Computed values

Crystal	Case	Theory	Remark	Molecular adsorption energy (negative if bound) [eV]
a-Si₃N₄ with 4.3 NH₂/nm² and 4.3 NH/nm²	iodoethane adsorbed, 1.16 nm² of surface per supercell	optB88-vdW//r²SCAN+rVV10	not checked against measurements; one patch of a glass that a learned potential made; the slab has a lower form	-0.65